First-principles data

We ran B3LYP-D4/C-PCM on the first intermediate in the aqueous oxidation of the In-P bond of InCl2(H2O)-PH2 (a cluster model of InP) by H2O2 (3 further explicit waters, etchant at 1 mol/L, multistep oxidation; at this point: with the bond whole and no new group other than water on the metal) and found that its d(In–P) for the bond to the leaving group is 2.711 Å.
We ran HISS on the As-vacancy pair (AsSi–VC) in 4H-carborundum (hexagonal Si site plus cubic (k) C site, M(q = 0) = 1 μ_B, M(q = -1) = 0 μ_B) and found that its offset ΔQ of the potential energy curve minima for charge states 0 and -1 is 2.49 amu^½ Å and its maximum atomic displacement between charge states 0 and -1 is 0.33 Å.
We ran r2SCAN with semicore states on an O atom (bonded to 4 Zn at 1.93 to 2.08 Å) in Ga-Zn-O in the amorphous phase (Ga:Zn at. ratio 1:5) (pristine structure from quench run 2) (remark: such values missed their lab check; a learned potential made the glass) and found that its oxygen-17 quadrupolar coupling C_Q is -2.02 MHz.
When Sn:ZrO2, tetragonal P42/nmc, 3.12% cation-site substitution with 3.12% O-site vacancies that are not charge-compensated (zero pressure, one Zr31SnO62 SQS) is calculated with r2SCAN+rVV10, the average Bader charge of Sn is 0.49 e, the average Bader charge of Zr is 2.68 e and the average Bader charge of O is -1.35 e.
We ran ωB97M-V//ωB97X-D3(BJ) on gaseous Hf(SiMe3)(OMe)3 (name: trimethoxo(trimethylsilyl)hafnium) and found that its cation energy change on optimisation from the neutral molecule's geometry is -0.72 eV.
When the gas-phase reaction BH2(OH) → BH(OH) + H is calculated with a collision-limit estimate on PBE0-D3(BJ) (remark: not checked against measurements), the log10 of the upper limit to the high-pressure-limit rate constant (s⁻¹) at 200 °C is -29.3, the log10 of the upper limit to the high-pressure-limit rate constant (s⁻¹) at 300 °C is -21.3 and the log10 of the upper limit to the high-pressure-limit rate constant (s⁻¹) at 400 °C is -15.6.
We ran HSE06 on interstitial Ni inside the layer in free-standing monolayer GaSe (remark: such sites, shapes and spins missed their lab check) and found that its total spin magnetisation (q = +1) is 1 Bohr magnetons, its distance from Ni to the nearest Se atom, charge state q = +1 is 2.49 Å, its Bader (QTAIM) charge of the Ni atom, q = +1 is 0.05 e, its total spin magnetisation (q = 0) is 0.0 Bohr magnetons, its distance from Ni to the nearest Se atom, charge state q = 0 is 2.42 Å and its Bader (QTAIM) charge of the Ni atom, q = 0 is -0.19 e.
We ran HSE06 on the N-vacancy pair (NO–VO) in theta-aluminum(III) oxide (charge-state-specific ground-state geometry) (remark: its two charges lie on unlike sites or axes; not checked against measurements) and found that its transition level ε(+1/-1) measured from the VBM is 3.98 eV, its dε(+1/-1)/dP, referenced to the VBM is -5 meV/GPa and its pressure derivative of the (+1/-1) level depth below the conduction-band minimum is 51 meV/GPa.
We ran CCSD(T)//ωB97X-D3(BJ) on the reaction MoO2I2(g) + Si2H6(g) → MoO2(SiH3)I(g) + SiH3I(g) (remark: not checked against measurements; DFT didn't confirm the whole path; part of the path wasn't followed, so the barrier may be higher; its basis overbinds saddles with such heavy atoms, so the barrier is probably too low) and found that its enthalpy of the singlet transition state relative to the separated reactants at 298 K is 122.9 kJ/mol.
When the electron-impact fragmentation of GaFI gas into the cation GaF⁺ and the atomic anion I⁻ is calculated with B2GP-PLYP-D3(BJ)//ωB97X-D3(BJ) (remark: not checked against measurements), the thermochemical threshold Eth(0 K) is 8.40 eV.
When Ti(CH3CH(CH2)CH3)CpCl2 adsorbed on Al-terminated γ-TiAl(110) is calculated with rev-vdW-DF2, the adsorbate net charge from Bader charge analysis is -1.89 e, the Δφ on adsorption at 1.83 nm² per adsorbate is -0.10 eV and the maximum harmonic vibrational wavenumber of the adsorbate is 3142 1/cm.
We ran HSE06 on r2SCAN geometries on an In atom (bonded to 5 O at 2.04 to 2.33 Å) in amorphous In-Ga-Zn oxide (In:Ga:Zn = 4:1:1) (defect-free, quenched sample 4) (remark: such values missed their lab check, which had only other elements; a learned potential made the glass) and found that its ¹¹⁵In quadrupolar coupling constant C_Q is -327 MHz.
When an isolated pair of neutral Li and Hf atoms (lowest electronic state found, classical scattering by the repulsive part of the potential, by centre-of-mass energy) is calculated with scalar-relativistic LDA (remark: not checked against measurements), the momentum transfer cross-section σmt at a collision energy of 100 eV is 2.09 Å², the momentum transfer cross-section σmt at a collision energy of 300 eV is 1.12 Å², the momentum transfer cross-section σmt at a collision energy of 1000 eV is 0.506 Å² and the momentum transfer cross-section σmt at a collision energy of 3000 eV is 0.214 Å².
When the gas-phase ion-pair formation e⁻ + RuCpCl(CO) → RuCl(CO)⁻ + Cp⁺ + e⁻ is calculated with PBE0-D3(BJ)//ωB97X-D3(BJ) (remark: not checked against measurements), the thermochemical threshold Eth(0 K) is 9.71 eV.
When polar orthorhombic (Pca21) ZrO2 with Al on 6.25% of the cation sites and F on 3.12% of the anion sites (stress-free, one quasi-random Zr30Al2O62F2 cell, single domain, axis 1 the long one and 3 along the polarization as counted from fluorite) is calculated with LDA (remark: not checked against measurements), the stiffness coefficient C44 is 69 GPa, the stiffness coefficient C55 is 66 GPa and the stiffness coefficient C66 is 113 GPa.
When the etch step (*O)2Si(OH)2 + H2O(g) + NH3(g) → (*O)Si(OH)3 + *OH + NH3(g) (H2O breaking the Si-O back bond, with NH3 as the proton's relay) on OH-terminated α-quartz SiO2(0001) (geminal silanols, 9.7 OH/nm²) (1.44 nm² surface cell) is calculated with rev-vdW-DF2//r2SCAN+rVV10 (remark: r2SCAN+rVV10 missed its lab check on barriers; a better way to the gas may need less), the maximum energy increase from any state to any later state along the reaction path, counting desorption is 1.69 eV.
When a t-HfO2 (100) slab in vacuum (P42/nmc, 3 cation layers) (bare slab, Miller indices for a 3.6 × 3.6 × 5.2 Å cell) is calculated with one-shot HSE06 on r2SCAN+rVV10 orbitals and geometries (remark: not checked against measurements; the film left that phase as it relaxed, and what it became depends on the search), the slab energy in excess of the bulk crystal divided by the total area of both surfaces is 1.385 J/m² and the total energy relative to the bulk m-phase (P21/c) is 1214.9 meV per cation.
We ran HSE06 on interstitial H in an amorphous SiO2 stack with Mo(110) electrodes on both sides and 1.8 extra O per nm² (4.9 Å from the outer electrode plane, interface 1, amorphous SiO2 region, 8.9×10¹³ per cm²) (remark: one site in one model; includes a wider rearrangement of the stack; only one void was searched; not checked against measurements) and found that its E_f(EF,electrode) relative to molecular H2 is -1.32 eV.
We ran r2SCAN on the 10 non-hydroxyl O atoms (those within 4 Å of the defect) at interstitial H (charge +1; as a hydroxyl; nearest metals Ga at 2.3 Å, Zn at 2.5 Å, In at 2.5 Å, Ga at 2.6 Å and Zn at 2.9 Å) in amorphous multicomponent oxide with In, Ga and Zn cations in a mole ratio of 2:1:2 (remark: not checked against measurements; a learned potential made the glass; without the cell's charged background, about 0.2 eV higher per unit of positive charge) and found that its mean initial-state chemical shift in O 1s binding energy with respect to the same sites in the defect-free host is 0.13 eV.
When a C atom (in C4F5; bonded to 2 F and C, and to Si of the surface) of reacted hexafluorobutadiene (split into C4F5 (on Ni and Si) and F (on Si)) on clean NiSi(010) surface (indexed in Pnma with b as the shortest axis) (0.89 nm⁻² coverage) is calculated with r2SCAN ΔSCF on r2SCAN+rVV10 geometries (remark: not checked against measurements; the thin slab distorts; the surface is metastable, as it has a lower form; other products may be lower), the C 1s CLS (reference: C bonded to 2 F and C in C4F6 gas, adsorbate-free surface WF added) is -3.72 eV, the C 1s core-level shift in the initial-state approximation (referenced to C bonded to 2 F and C in gas-phase C4F6, with the pre-adsorption work function added) is -1.11 eV and the final-state term of the C 1s CLS (ref. C bound to 2 F and C in C4F6 gas, adsorbate-free surface WF added) is -2.61 eV.
We ran r2SCAN on vacancy-mediated La diffusion on the Ga sublattice in wurtzite gallium mononitride (space group P63mc) (path: the lowest for long-range travel within one plane, charge -3) (remark: a rival form or path lies close; not checked against measurements) and found that its minimum eigenvalue of ΔPij = Pij(saddle) − ⟨Pij(ground state)⟩, averaged over orientations, P being the elastic dipole tensor (positive for expansion) is -4.4 eV, its second-largest eigenvalue of the migration dipole tensor P_sad − ⟨Pgs⟩, ground state averaged over its orientations, positive sign for dilation is 1.5 eV and its maximum eigenvalue of the elastic dipole difference P_saddle − ⟨Pgs⟩, with ⟨ ⟩ the average over orientations (positive = expansive) is 12.5 eV.
We ran r2SCAN+rVV10 on SiH4 on the clean rutile GeO2(110) surface (molecular adsorbate, areal density 0.93 nm⁻²) (remark: at best metastable, as a reacted form is lower in r2SCAN+rVV10) and found that its distortion energy of the surface on adsorption is 0.08 eV, its ΔE_def of the adsorbate is 0.04 eV, its interaction energy (E_int) of the distorted fragments, adsorbate and surface is -0.64 eV, its nonlocal dispersion component of E_ads is -0.21 eV, its ΔZPE_ads is 0.05 eV and its maximum harmonic frequency of the adsorbate is 2292 1/cm.
We ran PBEsol on rescaled r2SCAN geometries on the F_Cu-H_i pair in copper (space group Fm-3m) (supercell: 108 sites, separation: 2.40 Å, shared host neighbors: none, Cu neighbors of H: 5) (remark: not checked against measurements) and found that its pair binding energy (positive when binding is favorable) is 0.241 eV.
We ran r2SCAN on W on the Si site at the (113) twin boundary in C54 TiSi2 (substitution at the Si position 2.1 Å out of the GB plane, 1 solute/0.72 nm², a-axis shortest, c-axis longest) (remark: not checked against measurements) and found that its segregation energy relative to a substitutional site in bulk TiSi2 (negative = favorable segregation) is -0.56 eV.
We ran LAK on r2SCAN geometries on a Zn atom (bonded to 5 O at 1.93 to 2.41 Å) in amorphous multicomponent oxide with In, Ga and Zn cations in a mole ratio of 5:1:6 (pristine structure from quench run 4) (remark: such values missed their lab check; a learned potential made the glass) and found that its ⁶⁷Zn quadrupolar coupling constant C_Q is -18.4 MHz.
We ran r2SCAN-D4//ωB97X-D3(BJ) on the gas-phase dissociative ionization e⁻ + SiH3(OMe) → SiH2(OMe) + H⁺ + 2 e⁻ (remark: not checked against measurements) and found that its thermochemical threshold Eth(0 K) is 17.33 eV.
When Ag in place of one Ni atom 0.7 Å below the Ni-terminated δ-Ni2Si(100) surface (axes b < a < c, Ag relaxes off the site) is calculated with rev-vdW-DF2 (remark: this method missed its lab check on pure metals), the energy change on moving the impurity to this site from an equivalent site 3.8 Å below the surface is -1.20 eV.
We ran scalar-relativistic r2SCAN on an isolated pair of neutral Ne and K atoms (lowest electronic state found, positive if the K end is positive) and found that its dipole moment at R = 0.9 Å is 1.52 D, its dipole moment at R = 1 Å is 0.80 D, its dipole moment at R = 1.1 Å is 0.29 D, its dipole moment at R = 1.2 Å is 0.08 D, its dipole moment at R = 1.3 Å is -0.09 D and its dipole moment at R = 1.4 Å is -0.28 D.
When the reaction BuPO3H2 → C4H10O3P* + H* (by C-H scission; BuPO3H2 = butylphosphonic acid) on bare Mo(110) (1.12 nm² cell, gas at 10 Pa) is calculated with transition-state theory on r2SCAN+rVV10 (remark: this method missed its lab check on sticking probabilities; with estimated vibrations), the log10 of the prefactor of the reaction from the adsorbed state in s⁻¹ at 250 °C is 12.9 and the lg(k/s⁻¹) for the reaction starting from the adsorbed state, 250 °C is 6.8.
We ran RPBE//rev-vdW-DF2 on splitting of chemisorbed SiClOCH3 into adsorbed SiOCH3 and a chlorine adatom on Si-terminated NbSi2(10-12) (remark: not checked against measurements) and found that its ΔE of reaction with adsorbates at infinite separation is -0.72 eV.
We ran LDA on monolayer α-In2Se3 (with -1% biaxial strain applied, after relaxing an initially polar structure, 4-fold metal sites below 6-fold metal sites) (remark: not checked against measurements; another form is lower than the polar one) and found that its in-plane lattice constant is 3.944 Å, its geometric thickness (between the outermost planes of atomic centers) is 6.75 Å, its height of the middle anion above the metals' mean is 0.419 Å, its out-of-plane dipole moment per unit area P_2D (positive upward) is -11.27 pC/m, its V(top vacuum) − V(bottom vacuum) is -1.273 V and its mean in-plane 2D stress (positive if tensile) is -1.05 N/m.
We ran r2SCAN+rVV10 on the reaction TiCl3* → TiCl2* + Cl* (further dissociation; following TiCl4 → TiCl3* + Cl*; the grafted Ti is bonded to three Rh of the surface) on bare Rh(111) surface (0.99 nm² surface cell) (remark: r2SCAN+rVV10's magnetism here may be an artefact) and found that its Bader charge of the reacting Rh atom at the transition state is 0.04 e, its Bader charge of the reacting Ti atom at the transition state is 1.65 e and its Bader charge of the reacting Cl atom at the transition state is -0.51 e.